4H-carborundum, silicon antisite on the carbon site complexed with a vanadium-on-silicon substitution, 4H, charge 0, electron spin 1/2, cubic-like (k) C and Si lattice sites, roughly C1 site symmetry | DD-PBE0 on HSE06 geometries | sum of C atomic spin populations 0.03 electrons | sum of Si atomic spin populations 0.06 electrons | sum of V atomic spin populations 0.90 electrons